DFT results

Calculations on a copper interstitial in alpha-Al2O3 (charge +2, spin 1/2, about Ci symmetry, nucleus: Al with 6 O at 1.81 to 2.07 Å, 2.83 Å from the atom with the most spin, mean of 2 alike) with PBEsol on HSE06 geometries (remark: the isotropic part lacks core polarization) yield an isotropic component of the aluminum-27 hyperfine interaction of -2.42 MHz and a ²⁷Al anisotropic hyperfine constant b (A∥ = a + 2b) of 0.60 MHz.